Calculated properties

Task: estimate the RPBE//rev-vdW-DF2 result for the reaction SiH2I2* → SiH2I* + I* on Si-terminated IrSi(011) (axes b < a < c) precovered with 4.4 PF3 per nm² (lateral cell area: 1.57 nm²).
Answer: saddle-point energy with respect to the gaseous reactant 2.79 eV

Q: What does rev-vdW-DF2 give for SiH2Cl2* → SiHCl2* + H* on the Si-terminated TaSi2(10-12) surface with 7.9 CH3O/nm² preadsorbed (lateral cell area: 1.53 nm²) (remark: this method missed its lab check on clean surfaces' barriers; the layer has a lower arrangement that the search missed; the surface itself rearranges; counts from the reactant's rearranged layer; the top may be too high, as its layer is in a higher form than the reactant's; the search may have missed a lower arrangement of the layer; may include a further rebuilding of the surface; the barrier may be too low, as DFT didn't follow the whole path)?
A: The saddle-point energy with respect to the gaseous reactant is 0.42 eV.

Task: estimate the RPBE//rev-vdW-DF2 result for the reaction Ru(PhEt)(chd)* → Ru(chd)* + PhEt* on Ru(10-15) precovered with 5.9 O per nm² (1.69 nm² cell, PhEt: ethylbenzene, chd: 1,3-cyclohexadiene) (remark: the layer rearranges into a higher form than its reference, and a lower one may exist; the search may have missed a lower arrangement of the layer; the top lies below the separated reactants or products).
Answer: saddle-point energy with respect to the gaseous reactant -0.09 eV

Q: What does rev-vdW-DF2 give for the reaction Ir(EtCp)(chd)* → Ir(chd)* + (EtCp)* on Ir(111) precovered with 5.6 CO per nm² (1.61 nm² cell, chd: 1,3-cyclohexadiene) (remark: this method missed its lab check on clean surfaces' barriers; any barrier to entering the layer is left out; DFT didn't follow the whole path; the saddle is mainly another motion than the bond's breaking)?
A: The saddle-point energy with respect to the gaseous reactant is -0.65 eV.

Task: estimate the optB88-vdW//rev-vdW-DF2 result for the reaction SiCl4* → SiCl3* + Cl* on Si-terminated tetragonal WSi2(112) precovered with 8.0 Cl per nm² (1.24 nm² cell) (remark: the same calculation in rev-vdW-DF2 missed its lab check on clean surfaces' barriers; the layer has a lower arrangement that the search missed; the barrier may be too high, as the path starts above the reactants' lowest state; the surface itself rearranges; the layer rearranges into a higher form than its reference, and a lower one may exist; may include a further rebuilding of the surface).
Answer: saddle-point energy with respect to the gaseous reactant 2.55 eV

Q: What does optB88-vdW//rev-vdW-DF2 give for the reaction Ru(dmbd)(CO)3* → Ru(CH3C(CH2)C(CH2)CH2)(CO)3* + H* on Al-terminated RuAl(100) precovered with 1.2 dmbd per nm² (1.61 nm² cell, dmbd: 2,3-dimethylbutadiene) (remark: the same calculation in rev-vdW-DF2 missed its lab check on clean surfaces' barriers; the barrier may be far too high, as the path may not begin at the reactant's lowest pose; any barrier to entering the layer is left out)?
A: The saddle-point energy with respect to the gaseous reactant is -0.04 eV.

Task: estimate the rev-vdW-DF2 result for the reaction Ni(acac)2* → Ni(acac)* + acac* on Ni/Si-terminated NiSi(111) precovered with 3.9 CH3 per nm² (1.54 nm² cell, acac: acetylacetonate) (remark: this method missed its lab check on clean surfaces' barriers; the path may rise further; a lower path may have been missed; any barrier to entering the layer is left out; only an estimate, as no saddle converged; DFT didn't follow the whole path).
Answer: saddle-point energy with respect to the gaseous reactant -1.03 eV

Task: estimate the rev-vdW-DF2 result for HF* dissociation to F* + H* on Si-terminated TiSi2(111) (C54 structure) at a preadsorbed F density of 15.4 nm⁻² (lateral cell area: 1.36 nm²) (remark: this method missed its lab check on clean surfaces' barriers; the layer has a lower arrangement that the search missed; the surface itself rearranges; counts from the reactant's rearranged layer; may include a further rebuilding of the surface).
Answer: saddle-point energy with respect to the gaseous reactant 0.27 eV and transition-state destabilisation relative to the clean surface, both energies referenced to the gas (positive = less stable) 0.20 eV

Task: estimate the optB88-vdW//rev-vdW-DF2 result for splitting of chemisorbed HBr into bromine and hydrogen adatoms on Mo(321) pre-covered by bromine at 7.2 atoms/nm² (lateral cell area: 1.11 nm²) (remark: the same calculation in rev-vdW-DF2 missed its lab check on clean surfaces' barriers; any barrier to entering the layer is left out; the saddle is mainly another motion than the bond's breaking).
Answer: saddle-point energy with respect to the gaseous reactant -0.16 eV

Task: estimate the rev-vdW-DF2 result for H transfer from adsorbed CH3CH(CH3)OH to the surface, leaving adsorbed CH3CH(CH2)OH, on Rh(111) already bearing 1.9 MeCp ligands per square nanometer (lateral cell area: 1.57 nm²) (remark: this method missed its lab check on clean surfaces' barriers; any barrier to entering the layer is left out).
Answer: saddle-point energy with respect to the gaseous reactant 0.03 eV

Q: What does rev-vdW-DF2 give for I transfer to the surface (MoI4* → MoI3* + I*) on the Si-terminated Mo3Si(110) slab with a preadsorbed H layer of 14.8 atoms nm⁻² (lateral cell area: 1.35 nm²) (remark: this method missed its lab check on clean surfaces' barriers; the layer rearranges into a higher form than its reference, and a lower one may exist)?
A: The saddle-point energy with respect to the gaseous reactant is -2.69 eV and the transition-state destabilisation relative to the clean surface, both energies referenced to the gas (positive = less stable) is 1.09 eV.

Task: estimate the optB88-vdW//rev-vdW-DF2 result for the reaction AlH3(N(CH3)3)* → AlH2(N(CH3)3)* + H* on Al-terminated θ-CuAl2(001) precovered with 21.9 Cu per nm² (lateral cell area: 1.46 nm²) (remark: the same calculation in rev-vdW-DF2 missed its lab check on clean surfaces' barriers; the layer has a lower arrangement that the search missed; the surface itself rearranges; counts from the reactant's rearranged layer; the layer is metastable).
Answer: saddle-point energy with respect to the gaseous reactant -2.35 eV and transition-state destabilisation relative to the clean surface, both energies referenced to the gas (positive = less stable) -1.32 eV